added hydrogen atom in amorphous MoN, in one cell, at the highest saddle of the easiest endless path, with nearby atoms N 1.39, Mo 1.91, Mo 1.91 Å away, without zero-point energy
functional: r2SCAN
remark: not checked against measurements; an unconverged hop may be higher; for H in metallic glasses such barriers are mostly above the measured ones; a learned potential made the glass
permeation activation energy E$_P$ per atom with respect to H$_2$ gas: 0.83 eV
activation energy for diffusion: 1.19 eV

added nitrogen atom in amorphous Ti$_{37}$Al$_{27}$C$_{36}$, mean over cells, without zero-point energy
functional: RPBE on rescaled r²SCAN geometries
remark: not checked against measurements; for H in metallic glasses such barriers are mostly above the measured ones; a learned potential made the glass
permeation activation energy E$_P$ per atom with respect to N$_2$ gas: -0.05 eV

added fluorine atom in amorphous Ru$_{50}$Ta$_{50}$, in one cell, at the highest saddle of the easiest endless path, with nearby atoms Ta 2.08, Ta 2.08, Ta 2.17, Ta 2.57, Ta 2.63 Å away, without zero-point energy
functional: r2SCAN
remark: not checked against measurements; for H in metallic glasses such barriers are mostly above the measured ones; a learned potential made the glass
permeation activation energy E$_P$ per atom with respect to F$_2$ gas: -0.36 eV
activation energy for diffusion: 1.65 eV

added fluorine atom in amorphous WSi$_2$, in one cell, at the highest saddle of the easiest endless path, with nearby atoms Si 1.69, Si 2.31, Si 2.60 Å away, without zero-point energy
functional: RPBE on rescaled r²SCAN geometries
remark: not checked against measurements; for H in metallic glasses such barriers are mostly above the measured ones; a learned potential made the glass
permeation activation energy E$_P$ per atom with respect to F$_2$ gas: -0.17 eV
activation energy for diffusion: 2.04 eV

added oxygen atom in amorphous TiSi, mean over cells, without zero-point energy
functional: r2SCAN
remark: not checked against measurements; for H in metallic glasses such barriers are mostly above the measured ones; a learned potential made the glass
permeation activation energy E$_P$ per atom relative to O$_2$ gas in its triplet state: -2.01 eV

added fluorine atom in amorphous MoN, in one cell, at the highest saddle of the easiest endless path, with nearby atoms Mo 2.06, Mo 2.07, Mo 2.14, N 2.21, N 2.23, N 2.33, Mo 2.51 Å away, without zero-point energy
functional: PBEsol on rescaled r²SCAN geometries
remark: not checked against measurements; for H in metallic glasses such barriers are mostly above the measured ones; a learned potential made the glass
permeation activation energy E$_P$ per atom with respect to F$_2$ gas: -0.19 eV

added hydrogen atom in amorphous W$_2$N, in one cell, at the highest saddle of the easiest endless path, with nearby atoms W 1.77, W 1.90, W 1.91, W 2.24 Å away, without zero-point energy
functional: r2SCAN
remark: not checked against measurements; for H in metallic glasses such barriers are mostly above the measured ones; a learned potential made the glass
permeation activation energy E$_P$ per atom with respect to H$_2$ gas: 0.71 eV
activation energy for diffusion: 1.02 eV

added oxygen atom in amorphous Ru$_{72}$B$_{28}$, mean over cells, without zero-point energy
functional: PBEsol on rescaled r²SCAN geometries
remark: not checked against measurements; leaves out a cell with no converged saddle; for H in metallic glasses such barriers are mostly above the measured ones; a learned potential made the glass
permeation activation energy E$_P$ per atom relative to O$_2$ gas in its triplet state: 1.02 eV
activation energy for diffusion: 1.55 eV

an extra N atom in amorphous WN, in one cell, at the highest saddle of the easiest endless path, with nearby atoms N 1.75, W 1.86, W 1.93 Å away, without zero-point energy
functional: r2SCAN
remark: not checked against measurements; exchange with the host's own atoms wasn't searched, and may be easier; for H in metallic glasses such barriers are mostly above the measured ones; a learned potential made the glass
permeation activation energy E$_P$ per atom with respect to N$_2$ gas: 2.10 eV
activation energy for diffusion: 2.67 eV

added chlorine atom in amorphous Ta$_4$N$_5$, in one cell, at the highest saddle of the easiest endless path, with nearby atoms Ta 2.36, N 2.38, N 2.43, N 2.52, N 2.52, Ta 2.58, Ta 2.63, Ta 2.99 Å away, without zero-point energy
functional: PBEsol on rescaled r²SCAN geometries
remark: not checked against measurements; for H in metallic glasses such barriers are mostly above the measured ones; a learned potential made the glass
permeation activation energy E$_P$ per atom with respect to Cl$_2$ gas: 2.55 eV

added fluorine atom in amorphous Ti$_{37}$Al$_{27}$C$_{36}$, in one cell, at the highest saddle of the easiest endless path, with nearby atoms Al 1.73, Ti 2.01, Al 2.54 Å away, without zero-point energy
functional: PBEsol on rescaled r²SCAN geometries
remark: not checked against measurements; a cell of the glass isn't fully settled; for H in metallic glasses such barriers are mostly above the measured ones; a learned potential made the glass
permeation activation energy E$_P$ per atom with respect to F$_2$ gas: -2.18 eV
activation energy for diffusion: 1.77 eV

an extra H atom in amorphous Cu50Zr50, mean over cells, without zero-point energy
functional: PBEsol on rescaled r²SCAN geometries
remark: the same calculation in r2SCAN missed its lab check on diffusion barriers; for H in metallic glasses such barriers are mostly above the measured ones; a learned potential made the glass
permeation activation energy E$_P$ per atom with respect to H$_2$ gas: -0.42 eV
activation energy for diffusion: 0.56 eV